DFT results

Q: What does GGA-PBEsol give for a neutral Si vacancy (VSi) in YSc2RhAl3Si2 in Amm2, No. 38 (36-atom simulation cell)?
A: The electronic density of states near the Fermi level (within about 0.4 eV) is 0.396 states/eV per atom.